Calculated properties

tetragonal SrAm2Ti2O7 (strontium americium titanium oxide) [I4/mmm, No. 139] by r2SCAN+U => largest spin moment within a sphere 5.88 μB
orthorhombic NaNiPuSe3 (sodium nickel plutonium selenide) [Cmcm, No. 63] by DFT-r2SCAN => largest spin moment within a sphere 4.48 μB, best other order less best altermagnet -53 meV per magnetic atom